Co (Fm-3m), N-O pair (interstitial N and interstitial O), 108-site supercell, 4.30 Å apart, sharing no host neighbours, N beside 6 Co, O beside 6 Co; r²SCAN; magnetic moment on the N atom: 0.03 μB; magnetic moment on the O atom: 0.17 μB